First-principles data

Task: estimate the r2SCAN meta-GGA result for a substitutional Al impurity at the Zn site (site 1 of 2) in Cd1 Mg3 O6 Zn2 (Pmm2) (1 in 8).
Answer: ΔE_sub -3.29 eV

Task: estimate the HISS result for Al3 Fe1 La3 Si2(10-10) surface (P-62m) (18.3 Å film).
Answer: DOS near EF (about ±0.2 eV) 0.251 states/eV per atom

Q: What does MEAM (force field) give for Ag5Cu3 (C2/m)?
A: The V/N is 14.8 A^3/atom.

Q: What does DFT-LDA give for Cu2 Ni1 Ti1(100) surface (P4/nmm) (9.2 Å film)?
A: The theoretical Eg is 0.00 eV.

Q: What does DFT (PBEsol) give for Ac1 H1 O1 (R-3m)?
A: The V/N is 17.2 A^3/atom.

Task: estimate the DFT-LDA result for Ga1 P1 Sb1 Sr2(010) surface (P21/m) (8.8 Å film).
Answer: ionization potential (IP) 4.13 eV

Q: What does DFT (PBEsol) give for Ba1 O6 Sn1 Sr1 Ti1 (F-43m) (remark: doubtful: the cell and its end members may not have kept one structure)?
A: The mixing energy relative to Ba2TiSnO6 and Sr2TiSnO6 in the Fm-3m structure is 5.177 meV per atom.

Q: What does PBEsol+SOC give for Fe1 Ni2 Rh1(100) surface (I4/mmm) (3.6 Å film)?
A: The surface energy σ is 2.55 J/m².

Q: What does r2SCAN+D3(BJ) give for a 2D form of Al1 As1 S1 Si1 (P3m1) (3 layers) (remark: doubtful)?
A: The electron affinity χ is 5.28 eV.

Q: What does r2SCAN meta-GGA give for AlB2-type ScB2?
A: The formation energy per atom is -0.92 eV/atom.
In the lab, it shows a formation enthalpy of -307 kJ/mol (AlB2 type, solution calorimetry).

Q: What does PBEsol+DMFT give for a neutral vacancy on the Zr sublattice (13-fold site) in Au1 Co2 Zr3 (P4/mmm) (24-atom cell)?
A: The max. long-lived d moment (PM state) is 0.493 μ_B and the largest instantaneous d-electron local moment is 1.507 μ_B.

Task: estimate the r2SCAN+D3(BJ) result for a neutral interstitial Ar atom in I6 Nb1 V1 (P-31m) (24-atom cell).
Answer: highest spin moment of any atom 2.529 μ_B

Q: What does HSE06 hybrid DFT give for a substitutional Mo impurity at the Si site in Si1 Ta2 (I4/mcm) (1 in 8)?
A: The DOS near EF (about ±0.4 eV) is 0.509 states/eV per atom.

Q: What does r2SCAN meta-GGA give for a substitutional Bi impurity at the W site (4-fold site) in La2 O12 W3 (C2/c) (1 in 6)?
A: The lattice constant a is 7.978 angstrom, the b lattice parameter is 11.81 angstrom, the cell length c is 11.60 angstrom, the average distance from the dopant site to its 4 nearest neighbors is 2.011 angstrom and the volume change per atom is 0.272 %.

Task: estimate the HSE12s result for Al substituting for Ga in Ta10Ga6N (P-31m) (1 in 12) (remark: doubtful: the average over energy may be far from the value at the Fermi level itself, and can even change the other way).
Answer: DOS near EF (about ±0.4 eV) 0.319 states/eV per atom

Task: estimate the DFT-LDA result for a substitutional Sn impurity at the As site in As1 Ge1 Sc4 Te2 (P2/m) (1 in 4) (remark: doubtful: it includes the strain energy of another functional's geometry).
Answer: ΔE_sub 2.07 eV

Task: estimate the vdW-DF-C09 result for Ga1 In2 P2 Sb1(010) surface (Imm2) (12.5 Å film) (remark: doubtful: it includes the strain energy of another functional's geometry).
Answer: surface energy σ 0.83 J/m²

Q: What does AM05 give for Al1 Cl5 Y4(010) surface (C2/m) (5.6 Å film) (remark: doubtful: it includes the strain energy of another functional's geometry)?
A: The surface energy σ is 0.71 J/m².

Q: What does r2SCAN-L give for a neutral Mo vacancy (site 1 of 3) in Nb3Mo3Al2C4 (P3m1) (48-atom cell)?
A: The DOS near EF (about ±0.4 eV) is 0.459 states/eV per atom.

Task: estimate the r2SCAN meta-GGA result for Co5 Pt2 (C2/m).
Answer: V/N 12.3 A^3/atom

Q: What does r2SCAN+rVV10 give for neutral Sn on the S site in Ag2 Ra1 S4 Sn1 (I222) (32-atom cell)?
A: The theoretical maximum bandgap in the neighbourhood of the Fermi energy is 0.446 eV and the theoretical electronic gap between occupied and empty levels is 0.114 eV.

Task: estimate the TASK result for Cd1 Sn3 Te4(110) surface (P4/mmm) (9.3 Å film).
Answer: electron affinity χ 3.66 eV

Task: estimate the PET-OMAD-S+D3(BJ) (machine-learned potential) result for a neutral interstitial H atom in Pd2 S3 (Pmmn) (30-atom cell, Pd-rich).
Answer: E_f 0.21 eV

Q: What does HISS give for a neutral vacancy on the H sublattice in Bi1 H1 In1 Rb1 (R3m) (32-atom cell)?
A: The theoretical maximum bandgap in the neighbourhood of the Fermi energy is 0.259 eV, the theoretical electronic gap between occupied and empty levels is 0.259 eV, the total spin moment ms of the cell is 1 μ_B and the highest spin moment of any atom is 0.170 μ_B.